Formula, Symmetry, System, Theory, Energy of the first inflection in the oxygen K-edge XANES in the full core-hole (FCH) approximation [eV], Position of the first O K-edge XANES peak (full core hole) [eV], O K-edge XANES first-peak cross section (full core hole) [Mb], O K-edge XANES main peak position with a full core hole [eV]
barium hafnium oxide Ba2HfO4, "I4/mmm, no. 139", "element: O, hole: whole", "r²SCAN, with a whole hole", 531.5, 532.7, 0.891, 532.7
SrHfGeO5, "C2/c, no. 15", "element: O, hole: whole", "r²SCAN, with a whole hole", 532.4, 533.1, 0.951, 537.6
bismite (bismuth trioxide), -, "element: O, hole: whole", "r²SCAN, with a whole hole", 530.7, 532.6, 1.200, 532.6
BST 50/50 (BaSrTi2O6), "I4mm, no. 107", "element: O, hole: whole", "r²SCAN, with a whole hole", 530.1, 530.7, 0.653, 535.1
K2NiF4-type Ba2ZrO4, -, "element: O, hole: whole", "r²SCAN, with a whole hole", 531.2, 532.4, 0.876, 532.4